[r²SCAN+rVV10//rev-vdW-DF2] the reaction CH3CH(CH3)NC(CH3)NC(CH2)CH3* → CH3C(CH2)NC(CH3)NC(CH3)CH3* + H* on Ni-terminated δ-Ni2Si(100) (axes b < a < c) (remark: the same calculation in rev-vdW-DF2 missed its lab check): activation energy from the adsorbed reactant = 0.94 eV
[optB88-vdW//rev-vdW-DF2] Al(CH₃)F* → Al(CH₃)* + F* on Mo(110) (remark: the same calculation in rev-vdW-DF2 missed its lab check): activation energy from the adsorbed reactant = 0.44 eV
[optB88-vdW//rev-vdW-DF2] the reaction cyclo[C(CH2CH3)(O)CCHCHCH]* → cyclo[C(CH2CH3)(O)CCCHCH]* + H* on Ru(10-15) (remark: the same calculation in rev-vdW-DF2 missed its lab check): activation energy from the adsorbed reactant = 0.55 eV
[r²SCAN+rVV10//rev-vdW-DF2] CH₃NC(CH₃)O* → CH₃C(O)NCH₂* + H* on Ni(111) (remark: the same calculation in rev-vdW-DF2 missed its lab check): activation energy from the adsorbed reactant = 0.65 eV
[r²SCAN+rVV10//rev-vdW-DF2] the reaction IrO3* → IrO2* + O* on Ir(111) (remark: the same calculation in rev-vdW-DF2 missed its lab check): activation energy from the adsorbed reactant = 0.34 eV
[rev-vdW-DF2] the reaction SiI3CH2CHCH2* → CH2CHCH2* + SiI3* on Si-terminated IrSi(011) (axes b < a < c) (remark: this method missed its lab check): activation energy from the adsorbed reactant = 0.80 eV, apparent activation energy relative to the gas-phase reactant = -0.80 eV
[r²SCAN+rVV10//rev-vdW-DF2] hydrogen transfer from adsorbed SiH₃N(CH₃)₂ to the Si-terminated (101̄1) surface of hexagonal MoSi₂ to form adsorbed SiH₂N(CH₃)₂ (remark: the same calculation in rev-vdW-DF2 missed its lab check): activation energy from the adsorbed reactant = 0.44 eV, apparent activation energy relative to the gas-phase reactant = -0.30 eV
[optB88-vdW//rev-vdW-DF2] decomposition of chemisorbed or physisorbed CH₃C(O)CHC(CH₂)O to surface-bound CH₃CCHC(CH₂)O and O on Al/Co-terminated CoAl(110) (remark: the same calculation in rev-vdW-DF2 missed its lab check; the program warned about an electronic state): activation energy from the adsorbed reactant = 0.71 eV
[RPBE//rev-vdW-DF2] decomposition of an adsorbed EtCp ligand to adsorbed cyclo[C(CHCH₃)CHCHCHCH] and adsorbed H on Co(0001): activation energy from the adsorbed reactant = 0.73 eV
[r²SCAN+rVV10//rev-vdW-DF2] reaction Ti(CH3CH(CH3)O)* → Ti(CH3C(CH3)O)* + H* on Si-terminated C49-TiSi2(021) (axes a < c < b) (remark: the same calculation in rev-vdW-DF2 missed its lab check; the barrier may be too low, as DFT didn't follow the whole path): activation energy from the adsorbed reactant = 0.97 eV
[optB88-vdW//rev-vdW-DF2] elementary step AlF₃* + * → AlF₂* + F* on Al₃Ta(110) with Al termination (remark: the same calculation in rev-vdW-DF2 missed its lab check; the top lies below the separated reactants or products): activation energy from the adsorbed reactant = 0.76 eV, apparent activation energy relative to the gas-phase reactant = -1.65 eV
[optB88-vdW//rev-vdW-DF2] the reaction SiCl3N(CH3)2* → SiCl2N(CH3)2* + Cl* on Si-terminated Mo3Si(110) (remark: the same calculation in rev-vdW-DF2 missed its lab check; an adsorbed state has a lower form, perhaps behind a barrier): activation energy from the adsorbed reactant = 0.46 eV
[r²SCAN+rVV10//rev-vdW-DF2] elementary step OSiO* + * → SiO* + O* on RuAl(100) with Al termination (remark: the same calculation in rev-vdW-DF2 missed its lab check): activation energy from the adsorbed reactant = 1.54 eV
[r²SCAN+rVV10//rev-vdW-DF2] reaction Rh(hfac)* → Rh* + hfac* on Rh(211), hfac: hexafluoroacetylacetonate (remark: the same calculation in rev-vdW-DF2 missed its lab check; the barrier may be too low, as DFT didn't follow the whole path; the saddle is mainly another motion than the bond's breaking; the slab's lower magnetic state isn't used): activation energy from the adsorbed reactant = 0.74 eV
[r²SCAN+rVV10//rev-vdW-DF2] HCl* dissociation to Cl* and H* on the Co/Si-terminated CoSi₂(110) surface (remark: the same calculation in rev-vdW-DF2 missed its lab check): activation energy from the adsorbed reactant = 0.10 eV, apparent activation energy relative to the gas-phase reactant = -0.25 eV
[optB88-vdW//rev-vdW-DF2] the reaction Pt(CH3)2* → Pt(CH3)* + CH3* on Si-terminated PtSi(011) (axes b < a < c) (remark: the same calculation in rev-vdW-DF2 missed its lab check; a pose with a barely broken bond is lower; the barrier may be too low, as DFT didn't follow the whole path; an earlier saddle may be higher; the top lies below the separated reactants or products): activation energy from the adsorbed reactant = -0.03 eV